Formula & System & Functional & Remark & α_⊥/(ε_0A) (electronic polarizability normalized by area A, slope of potential step vs. field) [Å] \\
\hline
3-layer MoS2 with AbA BcB AbA stacking & sites lettered from the bottom, anions in capitals, in an applied vertical field D/ε0, positive upward, atoms held fixed & DFT-LDA & not checked against measurements & 15.60 \\